Computed values

When CrRu4Ga3 (space group I4/mmm) is calculated with r²SCAN, the states at the Fermi level per eV per atom of its element (Cr 3d) is 1.26, the states at the Fermi level per eV per atom of its element (Ru 4d) is 1.08, the states at the Fermi level per eV per atom of its element (Ga 4s) is 0.039 and the states at the Fermi level per eV per atom of its element (Ga 4p) is 0.17.

We ran r²SCAN on SrZnP2 (space group Pnma) and found that its states at the Fermi level per eV per atom of its element (Sr 4d) is 0.099, its states at the Fermi level per eV per atom of its element (Zn 3d) is 0.001 and its states at the Fermi level per eV per atom of its element (P 3p) is 0.077.

When Ba3Ni2Ga9 (space group Immm) is calculated with r²SCAN, the states at the Fermi level per eV per atom of its element (Ba 5d) is 0.45, the states at the Fermi level per eV per atom of its element (Ni 3d) is 0.52, the states at the Fermi level per eV per atom of its element (Ga 4s) is 0.027 and the states at the Fermi level per eV per atom of its element (Ga 4p) is 0.29.

When Sr2Pd4CuSi3 (space group P-4m2) is calculated with r²SCAN, the states at the Fermi level per eV per atom of its element (Sr 4d) is 0.45, the states at the Fermi level per eV per atom of its element (Pd 4d) is 0.28, the states at the Fermi level per eV per atom of its element (Cu 3d) is 0.14 and the states at the Fermi level per eV per atom of its element (Si 3p) is 0.67.

We ran r²SCAN on Y2RhAu3Ga4 (space group P-4m2) and found that its states at the Fermi level per eV per atom of its element (Y 4d) is 0.80, its states at the Fermi level per eV per atom of its element (Rh 4d) is 0.53, its states at the Fermi level per eV per atom of its element (Au 5d) is 0.097, its states at the Fermi level per eV per atom of its element (Ga 4s) is 0.030 and its states at the Fermi level per eV per atom of its element (Ga 4p) is 0.35.

When IrPd2Sb6 (space group P-31m) is calculated with r²SCAN, the states at the Fermi level per eV per atom of its element (Ir 5d) is 0.30, the states at the Fermi level per eV per atom of its element (Pd 4d) is 0.12, the states at the Fermi level per eV per atom of its element (Sb 5s) is 0.030 and the states at the Fermi level per eV per atom of its element (Sb 5p) is 0.44.

We ran r²SCAN on Ba3ScIn4 (space group P4/mmm) and found that its states at the Fermi level per eV per atom of its element (Ba 5d) is 0.48, its states at the Fermi level per eV per atom of its element (Sc 3d) is 0.80, its states at the Fermi level per eV per atom of its element (In 5s) is 0.048 and its states at the Fermi level per eV per atom of its element (In 5p) is 0.68.

When BaFeRhAs2 (space group I-4m2) is calculated with r²SCAN, the states at the Fermi level per eV per atom of its element (Ba 5d) is 0.40, the states at the Fermi level per eV per atom of its element (Fe 3d) is 1.24, the states at the Fermi level per eV per atom of its element (Rh 4d) is 0.95, the states at the Fermi level per eV per atom of its element (As 4s) is 0.024 and the states at the Fermi level per eV per atom of its element (As 4p) is 0.38.

When LaSnBi (space group Cmcm) is calculated with r²SCAN+rVV10, the states at the Fermi level per eV per atom of its element (La 5d) is 0.36, the states at the Fermi level per eV per atom of its element (La 4f) is 0.073, the states at the Fermi level per eV per atom of its element (Sn 5s) is 0.007, the states at the Fermi level per eV per atom of its element (Sn 5p) is 0.21, the states at the Fermi level per eV per atom of its element (Bi 6s) is 0.035 and the states at the Fermi level per eV per atom of its element (Bi 6p) is 0.31.

We ran r²SCAN on UCr2Al20 (space group Fd-3m) and found that its states at the Fermi level per eV per atom of its element (U 6d) is 0.50, its states at the Fermi level per eV per atom of its element (U 5f) is 2.53, its states at the Fermi level per eV per atom of its element (Cr 3d) is 0.87 and its states at the Fermi level per eV per atom of its element (Al 3p) is 0.20.

We ran r²SCAN on Ca2PdPtZn (space group Imm2) and found that its states at the Fermi level per eV per atom of its element (Ca 3d) is 0.33, its states at the Fermi level per eV per atom of its element (Pd 4d) is 0.11, its states at the Fermi level per eV per atom of its element (Pt 5d) is 0.14 and its states at the Fermi level per eV per atom of its element (Zn 3d) is 0.008.

We ran r²SCAN on Sc4GeC2Bi (space group P-6m2) and found that its states at the Fermi level per eV per atom of its element (Sc 3d) is 0.46, its states at the Fermi level per eV per atom of its element (Ge 4s) is 0.015, its states at the Fermi level per eV per atom of its element (Ge 4p) is 0.34, its states at the Fermi level per eV per atom of its element (C 2p) is 0.015, its states at the Fermi level per eV per atom of its element (Bi 6s) is 0.015 and its states at the Fermi level per eV per atom of its element (Bi 6p) is 0.31.

When Ba2ScPd7P3 (space group I-4m2) is calculated with r²SCAN, the states at the Fermi level per eV per atom of its element (Ba 5d) is 0.24, the states at the Fermi level per eV per atom of its element (Sc 3d) is 0.24, the states at the Fermi level per eV per atom of its element (Pd 4d) is 0.26 and the states at the Fermi level per eV per atom of its element (P 3p) is 0.51.

When La3Nb8O24 (space group C2/m) is calculated with r²SCAN, the states at the Fermi level per eV per atom of its element (La 5d) is 0.012, the states at the Fermi level per eV per atom of its element (La 4f) is 0.014, the states at the Fermi level per eV per atom of its element (Nb 4d) is 0.30 and the states at the Fermi level per eV per atom of its element (O 2p) is 0.011.

We ran r²SCAN on MgTiAgAu (space group F-43m) and found that its states at the Fermi level per eV per atom of its element (Ti 3d) is 1.60, its states at the Fermi level per eV per atom of its element (Ag 4d) is 0.079 and its states at the Fermi level per eV per atom of its element (Au 5d) is 0.092.

When Ba4YbMn3O12 (space group R-3m) is calculated with r²SCAN+U, the states at the Fermi level per eV per atom of its element (Ba 5d) is 0.008, the states at the Fermi level per eV per atom of its element (Yb 5d) is 0.004, the states at the Fermi level per eV per atom of its element (Yb 4f) is 1.00, the states at the Fermi level per eV per atom of its element (Mn 3d) is 0.054 and the states at the Fermi level per eV per atom of its element (O 2p) is 0.16.

When La2Pd3PtAl2 (space group P3m1) is calculated with r²SCAN, the states at the Fermi level per eV per atom of its element (La 5d) is 0.60, the states at the Fermi level per eV per atom of its element (La 4f) is 0.091, the states at the Fermi level per eV per atom of its element (Pd 4d) is 0.14, the states at the Fermi level per eV per atom of its element (Pt 5d) is 0.16 and the states at the Fermi level per eV per atom of its element (Al 3p) is 0.61.

We ran r²SCAN on Au7In2Ge2 (space group C2/m) and found that its states at the Fermi level per eV per atom of its element (Au 5d) is 0.080, its states at the Fermi level per eV per atom of its element (In 5s) is 0.14, its states at the Fermi level per eV per atom of its element (In 5p) is 0.33, its states at the Fermi level per eV per atom of its element (Ge 4s) is 0.078 and its states at the Fermi level per eV per atom of its element (Ge 4p) is 0.38.

When Au3Zn2Ga2 (space group C2/m) is calculated with r²SCAN, the states at the Fermi level per eV per atom of its element (Au 5d) is 0.085, the states at the Fermi level per eV per atom of its element (Zn 3d) is 0.006, the states at the Fermi level per eV per atom of its element (Ga 4s) is 0.13 and the states at the Fermi level per eV per atom of its element (Ga 4p) is 0.35.

When BaPd4Si4 (space group I4/m) is calculated with r²SCAN, the states at the Fermi level per eV per atom of its element (Ba 5d) is 0.56, the states at the Fermi level per eV per atom of its element (Pd 4d) is 0.052 and the states at the Fermi level per eV per atom of its element (Si 3p) is 0.12.

When Pu3CSb (space group Pm-3m) is calculated with r²SCAN, the states at the Fermi level per eV per atom of its element (Pu 6d) is 0.33, the states at the Fermi level per eV per atom of its element (Pu 5f) is 2.74, the states at the Fermi level per eV per atom of its element (C 2p) is 0.052, the states at the Fermi level per eV per atom of its element (Sb 5s) is 0.050 and the states at the Fermi level per eV per atom of its element (Sb 5p) is 0.25.

We ran r²SCAN on V4Si2CN (space group P-3m1) and found that its states at the Fermi level per eV per atom of its element (V 3d) is 1.14, its states at the Fermi level per eV per atom of its element (Si 3p) is 0.19, its states at the Fermi level per eV per atom of its element (C 2p) is 0.047 and its states at the Fermi level per eV per atom of its element (N 2p) is 0.097.

We ran r²SCAN on Ca3PdIn3Sn2 (space group P-62m) and found that its states at the Fermi level per eV per atom of its element (Ca 3d) is 0.20, its states at the Fermi level per eV per atom of its element (Pd 4d) is 0.058, its states at the Fermi level per eV per atom of its element (In 5s) is 0.054, its states at the Fermi level per eV per atom of its element (In 5p) is 0.27, its states at the Fermi level per eV per atom of its element (Sn 5s) is 0.007 and its states at the Fermi level per eV per atom of its element (Sn 5p) is 0.29.

When Y5As3 (space group P63/mcm) is calculated with r²SCAN, the states at the Fermi level per eV per atom of its element (Y 4d) is 0.96, the states at the Fermi level per eV per atom of its element (As 4s) is 0.005 and the states at the Fermi level per eV per atom of its element (As 4p) is 0.076.

When ordered YTe0.25Se0.25S0.5 (space group P2/m) is calculated with r²SCAN, the states at the Fermi level per eV per atom of its element (Y 4d) is 0.51, the states at the Fermi level per eV per atom of its element (Te 5s) is 0.004, the states at the Fermi level per eV per atom of its element (Te 5p) is 0.065, the states at the Fermi level per eV per atom of its element (Se 4p) is 0.049 and the states at the Fermi level per eV per atom of its element (S 3p) is 0.031.

When YAu4Si2 (space group Cmmm) is calculated with r²SCAN, the states at the Fermi level per eV per atom of its element (Y 4d) is 0.40, the states at the Fermi level per eV per atom of its element (Au 5d) is 0.077 and the states at the Fermi level per eV per atom of its element (Si 3p) is 0.24.

We ran r²SCAN on ZrW6Mo5 (space group Immm) and found that its states at the Fermi level per eV per atom of its element (Zr 4d) is 0.29, its states at the Fermi level per eV per atom of its element (W 5d) is 0.36 and its states at the Fermi level per eV per atom of its element (Mo 4d) is 0.37.

When Sr3Ga2SnSi (space group Imm2) is calculated with r²SCAN, the states at the Fermi level per eV per atom of its element (Sr 4d) is 0.35, the states at the Fermi level per eV per atom of its element (Ga 4s) is 0.044, the states at the Fermi level per eV per atom of its element (Ga 4p) is 0.21, the states at the Fermi level per eV per atom of its element (Sn 5s) is 0.003, the states at the Fermi level per eV per atom of its element (Sn 5p) is 0.15 and the states at the Fermi level per eV per atom of its element (Si 3p) is 0.15.

When ordered Ta0.4Nb0.6 (space group C2/m) is calculated with r²SCAN, the states at the Fermi level per eV per atom of its element (Ta 5d) is 1.07 and the states at the Fermi level per eV per atom of its element (Nb 4d) is 1.05.

We ran r²SCAN on ScTi2TaN4 (space group P2/m) and found that its states at the Fermi level per eV per atom of its element (Sc 3d) is 0.25, its states at the Fermi level per eV per atom of its element (Ti 3d) is 0.87, its states at the Fermi level per eV per atom of its element (Ta 5d) is 0.55 and its states at the Fermi level per eV per atom of its element (N 2p) is 0.11.

We ran r²SCAN on HfZrNi (space group Fmmm) and found that its states at the Fermi level per eV per atom of its element (Hf 5d) is 0.88, its states at the Fermi level per eV per atom of its element (Zr 4d) is 0.73 and its states at the Fermi level per eV per atom of its element (Ni 3d) is 0.30.

When Nb3WMo (space group C2/m) is calculated with r²SCAN, the states at the Fermi level per eV per atom of its element (Nb 4d) is 0.61, the states at the Fermi level per eV per atom of its element (W 5d) is 0.53 and the states at the Fermi level per eV per atom of its element (Mo 4d) is 0.52.